First-principles data

* AgMgSn2Te4 (P2/m): r²SCAN+rVV10 minimum Mg–Te interatomic distance 2.96 angstrom, minimum Ag–Te interatomic distance 2.98 angstrom, minimum Sn–Te interatomic distance 3.09 angstrom
* PdSc$_{2}$ (Fd$\bar{3}$m, cubic): r²SCAN plasma frequency ω$_{p}$ 0.91 eV, root-mean-square Fermi velocity 0.95 ×10⁵ m/s, ρ$_{0}$ × λ 61.9 ×10⁻¹⁶ Ω m²
* AcRhSnO6 (P-31c): r²SCAN net magnetic moment μ 0.22 μ_B/atom
* C$_{17}$H$_{17}$ClN$_{2}$O (P$\bar{1}$, triclinic): HSE calculated electronic band gap 3.66 eV
* CdMgSeTe (Cc, monoclinic): HSE calculated electronic band gap 2.34 eV
* Ga$_{3}$InSe$_{4}$ (P6$_{3}$mc, hexagonal): r²SCAN+rVV10 shifted to the HSE06 gap RI at 589 nm (polarization ⊥ c) 2.92, refractive index along the c axis at 589 nm 2.96
* IrNa$_{2}$O$_{6}$Tl$_{2}$ (C2/m, monoclinic): r²SCAN worst-axis ρ$_{0λ}$ 621 ×10⁻¹⁶ Ω m², degree of transport spin polarisation -100 %
* C$_{6}$H$_{6}$CrN$_{4}$S$_{2}$ (P2$_{1}$2$_{1}$2$_{1}$, orthorhombic): r²SCAN+rVV10 Cr 3d orbital occupancy per atom 4.5, chromium 3d band centre (filled states only, valence band top at zero) -2.17 eV, C 2p orbital occupancy per atom 2.5, carbon 2p band centre (filled states only, valence band top at zero) -6.98 eV, N 2p orbital occupancy per atom 3.7, nitrogen 2p band centre (filled states only, valence band top at zero) -5.99 eV
* SrCu5 (F-43m): r²SCAN formation energy 0.09 eV/atom
* AuCu$_{4}$ (Immm, orthorhombic): r²SCAN g(E$_{F}$) 0.28 per eV per atom
* BaO$_{3}$Zr (Imma, orthorhombic): r²SCAN density-of-states mass of conduction electrons 1.5 m_e, CB effective density of states at 300 K 4.5e+19 per cm³, energy separation between the two lowest conduction bands 0.00 eV, hole mass 2.1 m_e, hole DOS effective mass 6.8 m_e, valence band effective density of states N$_{v}$ at 300 K 4.5e+20 per cm³
* Ca2Ir (C2/m): r²SCAN distance between nearest iridium atoms 2.53 angstrom, minimum Ca–Ir interatomic distance 2.96 angstrom
* AsAuSe (P1, triclinic): r²SCAN g(E$_{F}$) 0.22 per eV per atom
* CoTi(PO4)2 (P1): HSE calculated electronic band gap 2.44 eV
* Ga$_{5}$SnZn$_{2}$ (Immm, orthorhombic): r²SCAN ε$_{2}$ at 3 eV excluding the intraband (Drude) term 7.9, ε$_{2}$ at 5 eV excluding the intraband (Drude) term 1.8
* Na2CuCdF6 (P21/c): r²SCAN+U EFG tensor eigenvalue V$_{zz}$ for Na 0.93 ×10²¹ V/m², sodium electric field gradient (EFG) asymmetry parameter 0.80, magnitude of the Na quadrupole coupling constant 2.35 MHz, highest pure quadrupole resonance frequency of sodium 1.29 MHz, EFG tensor eigenvalue V$_{zz}$ for Cu -24.9 ×10²¹ V/m², copper electric field gradient (EFG) asymmetry parameter 0.02